First-principles data

We ran DFT (PBE) on Zr2InC MAX phase and found that its C33 is 216 GPa, its C44 is 72.7 GPa and its C66 is 94.0 GPa.